Simulation summary

amorphous In-Zn oxide (In:Zn = 2:1), In atom (with a share of the trapped electrons; neighbours O at 2.09, 2.12 and 2.16 Å; nearest metal Zn at 3.31 Å; 3.99 Å from the defect) at interstitial H (charge -1; as a hydroxyl; nearest metals Zn at 2.1 Å, Zn at 2.4 Å, In at 2.7 Å, In at 2.8 Å and In at 2.9 Å) by r2SCAN ΔSCF (remark: not checked against measurements; a learned potential made the glass; it may ionize in a larger cell; metals trap two of the electrons, and in HSE06 such forms are almost never as stable as charge +1; without the cell's charged background, about 0.2 eV higher per unit of positive charge) -> In 3d core-level binding energy shift relative to the In average in the defect-free film -1.08 eV